Magnesium substituting for gallium paired with an arsenic-on-gallium antisite defect in gallium(III) arsenide (GaAs) (q = +1) was studied in r2SCAN meta-GGA (remark: such values missed their lab check, which had only other elements; one k-point can split like atoms by about 0.3 eV), where its initial-state Ga 2p core-level shift (CLS) in binding energy vs. pristine bulk, mean over 2 atoms 3.5 Å from the defect centre equals 0.24 eV, its mean Ga 2p BE shift vs. defect-free bulk in the initial-state approximation (2 atoms 5.3 Å from the defect centre, lower-valued of 2 groups at this distance) equals 0.01 eV, its initial-state Ga 2p core-level binding energy shift relative to the pristine crystal, averaged over 2 atoms at 5.3 Å from the defect center (higher value of 2 inequivalent site types at that distance) equals 0.37 eV and its Ga 2p E_B(defective) − E_B(pristine) in the initial-state picture for an atom 6.0 Å from the defect centre equals 0.03 eV. Zinc substituting for gallium paired with fluorine substituting for nitrogen in gallium(III) nitride (GaN) (q = -1) was studied in r2SCAN meta-GGA (remark: such values missed their lab check, which had only other elements), where its Ga 2p E_B(defective) − E_B(pristine) in the initial-state picture for an atom 2.3 Å from the defect centre equals -0.26 eV, its Ga 2p binding energy shift from the defect-free crystal in the initial-state approximation, for one atom 2.5 Å from the defect centre (lower value of 2 site types at this distance) equals -0.63 eV, its Ga 2p BE(defective) − BE(pristine), initial state only, single atom, higher-valued of 2 kinds of site at 2.5 Å from the defect centre equals 0.11 eV, its Ga 2p E_B(defective) − E_B(pristine) in the initial-state picture for an atom 3.1 Å from the defect centre equals -0.43 eV, its Ga 2p E_B(defective) − E_B(pristine) in the initial-state picture for an atom 3.3 Å from the defect centre equals -0.51 eV and its Ga 2p E_B(defective) − E_B(pristine) in the initial-state picture for an atom 3.6 Å from the defect centre equals -0.28 eV. Interstitial lithium paired with zinc substituting for gallium in β-gallia (0 charge state, on the gallium site with 6 oxygen neighbors between 1.94 and 2.07 Å) was studied in r2SCAN meta-GGA (remark: such values missed their lab check, which had only other elements), where its initial-state Ga 2p core-level shift (CLS) in binding energy vs. pristine bulk, mean over 2 atoms 2.9 Å from the defect centre equals 0.00 eV, its Ga 2p E_B(defective) − E_B(pristine) in the initial-state picture for an atom 3.0 Å from the defect centre equals 0.26 eV, its initial-state Ga 2p core-level shift (CLS) in binding energy vs. pristine bulk, mean over 2 atoms 3.1 Å from the defect centre equals -0.07 eV and its initial-state Ga 2p core-level shift (CLS) in binding energy vs. pristine bulk, mean over 2 atoms 3.8 Å from the defect centre equals -0.19 eV.